{"compound": "ordered Sn0.5GeSi1.5N4", "space_group": "C2, #5", "system": "Si_Ge^{0}, 28-atom cell", "method": "GGA-PBEsol", "mean radial shift ⟨Δr⟩ of the defect's first neighbours (negative if inward) [Å]": -0.090, "maximum host-atom displacement [Å]": 0.103}